Simulation summary

With rev-vdW-DF2, we obtain for the transition state for P diffusion into Nb(110) (1.6 P/nm², most stable surface site ↔ most stable subsurface site at 2.15–4.3 Å depth) a height of the phosphorus atom over the uppermost atoms of the pristine surface of -1.72 angstrom, a minimum P–Nb interatomic distance of 2.27 angstrom and a QTAIM charge of P of -1.27 e.
Calculations on atomic P adsorbed on ferromagnetic Ni(111) (P coverage 2.1 atoms/nm², lowest-energy site) with rev-vdW-DF2 yield a height of the phosphorus atom over the uppermost atoms of the pristine surface of 1.60 angstrom, a minimum P–Ni interatomic distance of 2.14 angstrom, a QTAIM charge of P of 0.01 e and a net change in the slab magnetic moment of -1.2 μ_B.